Task: estimate the DFT-PBE result for MoGe (space group P213, #198) (remark: doubtful: it includes the strain energy of another functional's geometry).
Answer: formation energy -0.04 eV/atom

Q: What does DFT-PBE give for InAsSb2Se2Te4 (space group Imm2, #44) (remark: doubtful: it includes the strain energy of another functional's geometry)?
A: The formation energy is 0.01 eV/atom.

Q: What does WC give for orthorhombic PdSi (remark: doubtful: it includes the strain energy of another functional's geometry)?
A: The formation energy is -0.59 eV/atom.
Measurements on PdSi (Pnma) find a formation enthalpy of -54 kJ/mol.

Q: What does DFT-r2SCAN give for NbW3S8 (space group Pm) (remark: doubtful: it includes the strain energy of another functional's geometry)?
A: The formation energy is -0.81 eV/atom.

Task: estimate the DFT-PBEsol result for a free-standing 2D crystal of BN (space group P-6m2, #187) (layer number N = 1) (remark: doubtful: it includes the strain energy of another functional's geometry).
Answer: formation energy -1.32 eV/atom

Q: What does DFT-r2SCAN give for HfZrW2O8 (space group C222) (remark: doubtful: it includes the strain energy of another functional's geometry)?
A: The formation energy is -2.68 eV/atom.

Task: estimate the DFT-PBE result for Rb2SnClI5 (space group I4mm, #107).
Answer: formation energy -1.12 eV/atom

Task: estimate the DFT-PBE result for HfTaSe2Te2 (space group Pm, #6) (remark: doubtful: it includes the strain energy of another functional's geometry).
Answer: formation energy -0.77 eV/atom

Q: What does PW91 give for In2CrO6 (space group P-31m, #162) (remark: doubtful: it includes the strain energy of another functional's geometry)?
A: The formation energy is -1.31 eV/atom.

Task: estimate the SevenNet-l3i5 (machine-learned potential) result for PtNiSn2 (space group Pnnm, #58).
Answer: formation energy -0.42 eV/atom

Q: What does optB88-vdW give for RuRhO4 (space group P21/c, #14) (remark: doubtful: it includes the strain energy of another functional's geometry)?
A: The formation energy is -1.24 eV/atom.

Q: What does DFT-PBE give for ordered Hf0.5Ti0.5SeTe (space group P2/m, #10) (remark: doubtful: it includes the strain energy of another functional's geometry)?
A: The formation energy is -0.99 eV/atom.